Calculated properties

diamond-cubic Ge, 600 K / r2SCAN / size of cubic forces relative to harmonic forces in per cent for classical thermal motion 21 / percent of heat-carrying phonon scattering due to four-phonon processes 17 / percentage contribution of tunneling to thermal conductivity 1
Li4As2O7 (P-1, no. 2), 600 K / r2SCAN / size of cubic forces relative to harmonic forces in per cent for classical thermal motion 24 / percent of heat-carrying phonon scattering due to four-phonon processes 24 / percentage contribution of tunneling to thermal conductivity 23
VCuF6 (P-1, no. 2), 300 K / r2SCAN / size of cubic forces relative to harmonic forces in per cent for classical thermal motion 20 / percent of heat-carrying phonon scattering due to four-phonon processes 17 / percentage contribution of tunneling to thermal conductivity 9
AlB2 (P6/mmm, no. 191), 300 K / r2SCAN / size of cubic forces relative to harmonic forces in per cent for classical thermal motion 14 / percent of heat-carrying phonon scattering due to four-phonon processes 6 / percentage contribution of tunneling to thermal conductivity 1
FeMn2F6 (P42/mnm, no. 136), 300 K / r2SCAN+U / size of cubic forces relative to harmonic forces in per cent for classical thermal motion 24 / percent of heat-carrying phonon scattering due to four-phonon processes 16 / percentage contribution of tunneling to thermal conductivity 13
YCu3O8Se2Cl (Pmmn, no. 59), 300 K / r2SCAN / size of cubic forces relative to harmonic forces in per cent for classical thermal motion 16 / percent of heat-carrying phonon scattering due to four-phonon processes 24 / percentage contribution of tunneling to thermal conductivity 38
Pd3Cs2Te4 (Fmmm, no. 69), 300 K / r2SCAN+rVV10 / size of cubic forces relative to harmonic forces in per cent for classical thermal motion 24 / percent of heat-carrying phonon scattering due to four-phonon processes 13 / percentage contribution of tunneling to thermal conductivity 6
mitrofanovite Pt3Te4 (R-3m, no. 166), 600 K / r2SCAN+rVV10 / size of cubic forces relative to harmonic forces in per cent for classical thermal motion 25 / percent of heat-carrying phonon scattering due to four-phonon processes 11 / percentage contribution of tunneling to thermal conductivity 2
Gd4GeO8 (Pnma), at 300 K / r2SCAN / size of cubic forces relative to harmonic forces in per cent for classical thermal motion 15 / percent of heat-carrying phonon scattering due to four-phonon processes 20 / percentage contribution of tunneling to thermal conductivity 16
calcite-type ScBO3 (R-3c), at 600 K / r2SCAN / size of cubic forces relative to harmonic forces in per cent for classical thermal motion 19 / percent of heat-carrying phonon scattering due to four-phonon processes 10 / percentage contribution of tunneling to thermal conductivity 7
SnMg2GeP4 (I-4, no. 82), 600 K / r2SCAN / size of cubic forces relative to harmonic forces in per cent for classical thermal motion 24 / percent of heat-carrying phonon scattering due to four-phonon processes 13 / percentage contribution of tunneling to thermal conductivity 2
CaSmCuO3Cl (P4/nmm), at 300 K / r2SCAN / size of cubic forces relative to harmonic forces in per cent for classical thermal motion 17 / percent of heat-carrying phonon scattering due to four-phonon processes 10 / percentage contribution of tunneling to thermal conductivity 12
Nb3SeI3Br4 (P3m1, no. 156), 600 K / r2SCAN+rVV10 / size of cubic forces relative to harmonic forces in per cent for classical thermal motion 22 / percent of heat-carrying phonon scattering due to four-phonon processes 8 / percentage contribution of tunneling to thermal conductivity 7
Cr2MoO6 (P42/mnm), at 600 K / r2SCAN+U / size of cubic forces relative to harmonic forces in per cent for classical thermal motion 20 / percent of heat-carrying phonon scattering due to four-phonon processes 6 / percentage contribution of tunneling to thermal conductivity 7
Cu6TaNbS8 (P-4m2), at 300 K / r2SCAN / size of cubic forces relative to harmonic forces in per cent for classical thermal motion 18 / percent of heat-carrying phonon scattering due to four-phonon processes 10 / percentage contribution of tunneling to thermal conductivity 3
CdAs2 (P41212, no. 92), 300 K / r2SCAN+rVV10 / size of cubic forces relative to harmonic forces in per cent for classical thermal motion 19 / percent of heat-carrying phonon scattering due to four-phonon processes 11 / percentage contribution of tunneling to thermal conductivity 3
thiospinel Co2ZnS4, 300 K / r2SCAN / size of cubic forces relative to harmonic forces in per cent for classical thermal motion 14 / percent of heat-carrying phonon scattering due to four-phonon processes 4 / percentage contribution of tunneling to thermal conductivity 1
AgSn2As3 (Cc), at 600 K / r2SCAN+rVV10 / size of cubic forces relative to harmonic forces in per cent for classical thermal motion 28 / percent of heat-carrying phonon scattering due to four-phonon processes 34
SiAsTe3 (R-3, no. 148), 300 K / r2SCAN+rVV10 / size of cubic forces relative to harmonic forces in per cent for classical thermal motion 18 / percent of heat-carrying phonon scattering due to four-phonon processes 10 / percentage contribution of tunneling to thermal conductivity 10
Al2BiSe4 (P4/nnc, no. 126), 300 K / r2SCAN+rVV10 / size of cubic forces relative to harmonic forces in per cent for classical thermal motion 17 / percent of heat-carrying phonon scattering due to four-phonon processes 6 / percentage contribution of tunneling to thermal conductivity 5
MnAl12 (Im-3), at 300 K / r2SCAN / size of cubic forces relative to harmonic forces in per cent for classical thermal motion 19 / percent of heat-carrying phonon scattering due to four-phonon processes 7 / percentage contribution of tunneling to thermal conductivity 9
B19 RhMo, 600 K / r2SCAN / size of cubic forces relative to harmonic forces in per cent for classical thermal motion 19 / percent of heat-carrying phonon scattering due to four-phonon processes 29 / percentage contribution of tunneling to thermal conductivity 1
Y2CBr2 (R-3m, no. 166), 300 K / r2SCAN+rVV10 / size of cubic forces relative to harmonic forces in per cent for classical thermal motion 17 / percent of heat-carrying phonon scattering due to four-phonon processes 6 / percentage contribution of tunneling to thermal conductivity 1
VCu3Te2Se2 (Cmm2, no. 35), 600 K / r2SCAN / size of cubic forces relative to harmonic forces in per cent for classical thermal motion 29 / percent of heat-carrying phonon scattering due to four-phonon processes 18 / percentage contribution of tunneling to thermal conductivity 3